Simulation summary

PBE run on LaPtAl (space group Pnma) finished: atomic volume = 22.0 A^3/atom